{"formula": "OH-terminated m-HfO2(-111) (terminal OH: 2.3 nm⁻², bridging OH: 2.3 nm⁻²)", "case": "Hf atom (in C5H5Hf; bonded to 5 C, and to 3 O of the surface) of the adsorbed product of the step O-H* + (O)2Hf(C5H5)(NMe2)* → (O)3Hf(C5H5)* + HNMe2 (earlier: HfCp(NMe2)3 binds at O-H and loses NMe2 as HNMe2, then the grafted group loses NMe2 as HNMe2 to another O-H), areal coverage of 0.76 per square nanometer", "xc": "PBEsol ΔSCF on r²SCAN+rVV10 geometries", "remark": "its lab check passed, but had no case like this; the product may have lower forms; less sure for a transition metal in a compound", "core-level Hf 4f7/2 binding-energy shift (relative to the substrate's own line) [eV]": -0.03}